Simulation summary

With PET-OMat-S (machine-learned potential), we obtain for Ti2IrCo2Al in Amm2, No. 38 (+1.5% biaxial strain in the (100) plane) an energy difference ΔE with respect to the unstrained lattice of 3.462 meV/atom and a mean in-plane stress (negative in compression) of 2.627 GPa.
Calculations on CoPdNiSi6 in Imm2, No. 44 (+1.6% uniaxial strain along [010], other dimensions held) with MACE-MPA-0 (machine-learned potential) yield an energy difference ΔE with respect to the unstrained lattice of 2.320 meV/atom and a uniaxial stress (tension positive) of 3.225 GPa.